Simulation summary

Compound, Symmetry, System, Method, Remark, Result
As1 Ga1, F-43m, "substitutional Sn on the Ga site at the As-core undissociated 60° dislocation, Burgers vector 1/2⟨110⟩, line along ⟨110⟩, glide plane (111), core structure: glide set, with a 5/7 ring and a single period, one defect per 16.0 Å of line", HSE06 on r²SCAN geometries, "not checked against measurements; includes the potential of a charged line, which depends on the cell", "charge transition level ε(+1/0) at the dislocation core, relative to the bulk VBM 1.03 eV"
Al1 N1, P63mc, "O replacing N at an edge-type threading dislocation with an a-type Burgers vector, Burgers vector 1/3⟨11-20⟩, line along [0001], glide plane (1-100), core structure: 4 ring, one defect per 10.0 Å of line", r2SCAN, not checked against measurements, "charge transition level ε(+1/0) at the dislocation core, relative to the bulk VBM 2.55 eV; bulk defect level (+1/-1) above E_v 4.61 eV"